{"formula": "CaSn2Pb", "sg": "P4/mmm", "xc": "DFT-PBE", "volume [Å³/atom]": 28.4}
{"formula": "PbZnSSe", "sg": "P3m1", "case": "under 2 GPa pressure", "xc": "DFT-PBE", "volume [Å³/atom]": 27.7}
{"formula": "GeSn2N4", "sg": "P21/m", "case": "uniaxial [001] strain of +1.5%", "xc": "PET-OMat-S (machine-learned potential)", "volume [Å³/atom]": 15.7}
{"formula": "ScAgBr4", "sg": "P2/m", "xc": "PBE+D3(BJ)", "volume [Å³/atom]": 28.2}